First-principles data

When Cu3NbS2Se2 (010) in Cmm2 is calculated with r2SCAN, the E_surf is 0.6 J/m^2.
We ran r2SCANh on GeV4Se8 in I-4m2 and found that its atomic volume is 22 Å^3/atom.